formula  symmetry  lab value  method  birefringence  refractive index
trisodium phosphate  Pmn21, no. 31  Na3PO4 (P-421c): refractive index 1.493 (at 589 nm, least principal value)  r2SCAN, of the electrons alone, at long wavelengths  0.004  1.473